LaCoNiGe2 [P4/nmm, no. 129], superlattice with a 1 + 1 repeat by LDA (remark: doubtful) → magnetization M 0.09 μ_B/atom
Ti2FeNiSn2 [P-4m2, no. 115], superlattice with a 2 + 2 repeat by GGA-PBE → magnetization M 0.26 μ_B/atom
α-FeSO4 [Cmcm] by GGA-PBEsol → magnetization M 0.67 μ_B/atom
Cu2MnSnSe2S2 [Fmm2, no. 42], superlattice with a 1 + 1 repeat by RPBE → magnetization M 0.61 μ_B/atom